Calculated properties

CdAlSbS (space group R3m) | HSE06 | calculated direct band gap: 1.05 eV | calculated band-gap energy (incl. SOC): 0.84 eV
Bi17In6GaO36 (space group P1), no spin | r²SCANh | calculated direct band gap: 3.11 eV | theoretical density: 8.33 g/cm^3
AgCuAl2S4 (space group I-42m, tetragonal) | HSE06 | calculated direct band gap: 2.60 eV | calculated band-gap energy (incl. SOC): 2.58 eV | theoretical density: 3.68 g/cm^3 | energy above the convex hull of competing phases: 38 meV/atom
Ba5(BO3)3(CN) (space group C2221, orthorhombic) | HSE06 | calculated direct band gap: 5.12 eV | calculated band-gap energy (incl. SOC): 5.11 eV | theoretical density: 4.76 g/cm^3 | energy above the convex hull of competing phases: 29 meV/atom
Pb2Lu2O7 (space group Fd-3m, cubic) | HSE06 | calculated direct band gap: 2.22 eV | calculated band-gap energy (incl. SOC): 2.17 eV
nickel(II) selenate (NiSeO4) (space group Cmcm, orthorhombic) | r²SCAN+U | calculated direct band gap: 3.64 eV
rubidium calcium tribromide (RbCaBr3) (space group Pnma, orthorhombic) | HSE06 | calculated direct band gap: 5.65 eV
CdInSbTe (space group R3m, rhombohedral) | HSE06+D3 | calculated direct band gap: 1.00 eV | calculated band-gap energy (incl. SOC): 0.74 eV | theoretical density: 5.91 g/cm^3 | energy above the convex hull of competing phases: 21 meV/atom
MgTiN2 (space group R-3m, rhombohedral) | HSE06 | calculated direct band gap: 2.55 eV
GaGeO3 (space group P-31m, trigonal) | HSE06 | calculated direct band gap: 4.03 eV
TaSb3O7 (space group P21) | HSE06 | calculated direct band gap: 4.07 eV
AgIn2AsS2 (space group I-4m2, tetragonal) | HSE06 | calculated direct band gap: 0.80 eV | calculated band-gap energy (incl. SOC): 0.77 eV
LaHCl2 (space group P63/mmc) | HSE06 | calculated direct band gap: 5.69 eV
Sr3LaCo2O8 (space group Amm2, orthorhombic) | r²SCAN+U | calculated direct band gap: 1.02 eV
MgCd2Se3 (space group Cc, monoclinic) | HSE06 | calculated direct band gap: 2.20 eV | calculated band-gap energy (incl. SOC): 2.07 eV
Dy2(CN2)NCl (space group Cmmm) | HSE06 (remark: 4f levels left out) | calculated direct band gap: 3.73 eV